- gas-phase dissociative ionization e⁻ + Rh(acac)(CO) → Rh(CO) + acac⁺ (rearranged) + 2 e⁻, acac: acetylacetonato: r2SCAN-D4//ωB97X-D3(BJ) (remark: not checked against measurements) minimum energy thermochemically required for the reaction at 0 K 12.11 eV
- Cu [Fm-3m], solute Ag on the (111) surface, unreconstructed, with the A step (close-packed, with a square microfacet), on the vicinal (557) surface with terraces 12.4 Å wide, one Ag per 7.6 Å of step, with Ag as an adatom on the terrace, in an hcp hollow: GGA-PBEsol (remark: not checked against measurements; on a coarse k-mesh) relative energy ΔE with respect to the preferred terrace adatom site 0.04 eV
- P_Al at the Al₃Sc(111)//Ti(0001) CSL interface, one solute atom per 0.87 nm², matched at 1:4 surface cells, rotated by 0°, Ti strained by -1.6% and -1.6%: RPBE (remark: the same calculation in r2SCAN missed its lab check; an idealized interface, with no sites tried inside the Ti; a lower structure may exist; a lower, rearranged form isn't counted; the conductor would break within itself first) Rice-Wang strengthening energy per solute atom (positive = strengthening, negative = embrittling), solute remaining on the Al₃Sc surface -0.22 eV
- the gas-phase dissociative ionization e⁻ + POF2 → PF2 + O⁺ + 2 e⁻: B2GP-PLYP-D3(BJ)//ωB97X-D3(BJ) (remark: not checked against measurements) minimum energy thermochemically required for the reaction at 0 K 18.70 eV
- CCHCHCHC on the Al/Co-terminated (110) surface of CoAl: RPBE//rev-vdW-DF2 (remark: the same calculation in rev-vdW-DF2 missed its lab check) energy of formation from CH₄(g) and H₂(g) 6.06 eV
- reaction MoCp(CO)2(NO)* → Mo(cyclo[CCHCHCHCH])(CO)2(NO)* + H* on Mo(110) precovered with 11.4 H per nm², 1.75 nm² cell: harmonic transition-state theory on rev-vdW-DF2 (remark: this method missed its lab check on clean surfaces' barriers; an adsorbed state may be short-lived; the barrier may be too high, as the path starts above the reactants' lowest state; may be too fast, as any rise to the separated fragments isn't counted) log10 of the forward rate constant in s⁻¹ at 200 °C -4.9, log10 of the forward rate constant in s⁻¹ at 300 °C -1.7, log10 of the forward rate constant in s⁻¹ at 400 °C 0.6
- H-covered Si(001)-2×1, reaction Si3H8(g) + H* → Si2H5* + SiH4(g) (exchange with a surface group; the molecule's Si atom gives one of its own H atoms to the leaving group, and takes the surface's) at a surface Ge atom next to Si, 2.36 nm² cell: r2SCAN+rVV10 bond distance of the new Si-Ge bond in the product state 2.39 Å, bond distance of the new Si-H bond in the product state 1.49 Å
- gas-phase ion-pair formation e⁻ + Zn(NHtBu)2 → Zn(NHtBu)⁻ + NHtBu⁺ (rearranged) + e⁻: B2GP-PLYP-D3(BJ)//ωB97X-D3(BJ) (remark: not checked against measurements) minimum energy thermochemically required for the reaction at 0 K 7.11 eV
- CaCu2Ge2 [I4/mmm]: r2SCAN meta-GGA (remark: not checked against measurements) spin-summed Fermi surface area 24.4 Å⁻², mean Fermi velocity v_F 9.18 ×10⁵ m/s, Fermi-level DOS per atom 0.290 states/(eV atom)
- ruthenium metal (Ru) [P6₃/mmc, No. 194], under a constant hydrostatic pressure of 4 GPa, in tension along [2-1-10], other stresses relaxed, stress and strain counted from the hydrostatic state: RPBE true axial stress σ_t under 13.8% tensile strain 28.4 GPa, true axial stress σ_t under 15% tensile strain 26.9 GPa
- α-cristobalite SiO₂(101) terminated by 4.9 non-geminal single silanol groups per nm², reaction O-InMe2* + NH3 → O-InMe(NH2)* + CH4 (co-reactant's ligand exchange; following O-H* + InMe3 → O-InMe2* + CH4; the grafted In is bonded to one O and one OH of the surface), 1.63 nm² cell: RPBE//r2SCAN+rVV10 (remark: not checked against measurements) adsorption energy before reaction (negative if bound) -0.58 eV, E(separated products) − E(separated reactants) -0.64 eV, overall reaction energy at the best site found, separated reactants to separated products -0.64 eV, E_rxn with the gaseous product still adsorbed, relative to the separated reactants -0.51 eV, ΔE_des of the gaseous product -0.13 eV
- ionizing collision of an electron with a free TaCl₃I molecule producing TaCl₃ + I⁺ + 2e: PBE0-D3(BJ)//ωB97X-D3(BJ) (remark: not checked against measurements; includes a large, rough spin-orbit shift; a ground state's spin is unsure) minimum energy thermochemically required for the reaction at 0 K 13.39 eV